DFT results

Formula  Symmetry  Case  Functional  Remark  Result
tetragonal Cs4OBr2  No. 139  -  r²SCAN  doubtful  reciprocal of the direction-averaged inverse hole effective mass 1.026 m_0
monoclinic Cs2KRbTe4Se2  No. 8  -  DFT-LDA  -  reciprocal of the direction-averaged inverse hole effective mass 1.654 m_0
monoclinic CuCdAlS3  No. 8  -  GGA-PBEsol  doubtful  reciprocal of the direction-averaged inverse hole effective mass 0.445 m_0
monoclinic Cs2CaZn2Se3S  No. 8  -  r²SCAN  doubtful  reciprocal of the direction-averaged inverse hole effective mass 0.735 m_0
rhombohedral CsAcS2  No. 160  -  r2SCAN+rVV10  doubtful  reciprocal of the direction-averaged inverse hole effective mass 1.172 m_0
monoclinic Sb2Se3  No. 14  -  rVV10  -  reciprocal of the direction-averaged inverse hole effective mass 0.498 m_0
triclinic Mg4Pb4Te3SSe4  No. 1  -  HSE  -  reciprocal of the direction-averaged inverse hole effective mass 0.414 m_0; enthalpy of mixing ΔH_mix from the C2/m end members MgPbSSe and MgPbTeSe 6.395 meV atom⁻¹
Ga2Al3As5  Cm  -  GGA-PBEsol  -  reciprocal of the direction-averaged inverse hole effective mass 0.173 m_0
WMoS2Te2  P2/m  -  optB88-vdW  -  reciprocal of the direction-averaged inverse hole effective mass 0.970 m_0
tetragonal Ba4CaF10  No. 87  -  HISS+SOC  doubtful  reciprocal of the direction-averaged inverse hole effective mass 3.728 m_0
monoclinic CuSn2GaO4  No. 12  -  r²SCAN  -  reciprocal of the direction-averaged inverse hole effective mass 1.054 m_0
monoclinic K2MgGeS4  No. 5  -  rMS-RPBEl  doubtful  reciprocal of the direction-averaged inverse hole effective mass 1.973 m_0
triclinic RbTeS2  No. 1  -  HSE  doubtful  reciprocal of the direction-averaged inverse hole effective mass 1.204 m_0
monoclinic CdZn4Te5  No. 8  -  GGA-PBEsol  -  reciprocal of the direction-averaged inverse hole effective mass 0.200 m_0; shear modulus (VRH average) 21.58 GPa; E_VRH 56.33 GPa; VRH Poisson's ratio 0.305; longitudinal sound velocity vl (polycrystalline) 3.648 km/s
orthorhombic LaLuTa2N4O2  No. 42  -  r²SCAN  -  reciprocal of the direction-averaged inverse hole effective mass 0.494 m_0; 50th-percentile optical transition energy 5.118 eV
Ga2SSeTe  Cm  -  GGA-PBEsol  -  reciprocal of the direction-averaged inverse hole effective mass 0.588 m_0; shear modulus (VRH average) 18.52 GPa; E_VRH 45.97 GPa; VRH Poisson's ratio 0.241; longitudinal sound velocity vl (polycrystalline) 3.331 km/s
MnC2O6  R-3  sheet, 1 layer  r2SCAN+rVV10  -  reciprocal of the direction-averaged inverse hole effective mass 1.455 m_0; largest local magnetic moment (spin contribution) 2.697 μ_B
monoclinic KTlI2  No. 12  -  HSE  -  reciprocal of the direction-averaged inverse hole effective mass 1.113 m_0
Cs2AgAuCl6  I4/mmm  -  AM05  -  reciprocal of the direction-averaged inverse hole effective mass 0.490 m_0
triclinic HfZr3Se8  No. 1  -  rev-vdW-DF2  -  reciprocal of the direction-averaged inverse hole effective mass 0.287 m_0
rhombohedral ZnInPS  No. 160  -  GGA-PBEsol  -  reciprocal of the direction-averaged inverse hole effective mass 0.204 m_0; shear modulus (VRH average) 31.12 GPa; E_VRH 81.05 GPa; C11 116.1 GPa; C12 46.40 GPa
monoclinic Li3AcAsP  No. 12  -  r2SCAN+D3(BJ)-ATM  -  reciprocal of the direction-averaged inverse hole effective mass 0.394 m_0; enthalpy of mixing ΔH_mix from the P-3m1 end members Li3AcP2 and Li3AcAs2 2.148 meV atom⁻¹
monoclinic SnSSe  No. 15  2D form, 1L  rVV10  -  reciprocal of the direction-averaged inverse hole effective mass 0.667 m_0
monoclinic HfTeSe4  No. 12  -  TASK  -  reciprocal of the direction-averaged inverse hole effective mass 0.229 m_0